Calculated properties

Within evGW@r2SCAN, AlInSc2N4 (Pm, monoclinic) (+1.5% biaxial strain in the (010) plane) is found to have a calculated band gap of 3.08 eV.
Within optB88-vdW, RhLaP (I4_1md, tetragonal) is found to have a formation energy of -1.30 eV per atom.